First-principles data

orthorhombic GaLi3Cs2O4 in Ibam by r²SCAN -> calculated band gap 4.6 eV
ZrTeSe in P21/m by HSE -> calculated band gap 0.3 eV
Cu2ZnSnTe2Se2 in C2 by HSE -> calculated band gap 0.6 eV
RuP4 in C2221 by HSE -> calculated band gap 1.5 eV; vs expt.: RuP4 (r, CdP4 type, P21/c): band gap = 0.38 eV (powder, 300 to 500 K, thermal gap, twice the resistivity activation energy, resistivity vs temperature)